Crystal, Symmetry, Case, Functional, Result
PdEuGe3, "I4mm, No. 107", -, DFT (PBEsol), maximum site-projected spin moment 6.512 μB
CrCsS2, "Immm, No. 71", (001)-layered antiferromagnetic order, r2SCAN meta-GGA, average volume per atom 31.0 Å3/atom